Calculated properties

GeLaRu3Si (space group P6/mmm) by SevenNet-l3i5 (machine-learned potential) (remark: doubtful) → energy relative to the P-6c2 order -20.24 meV/atom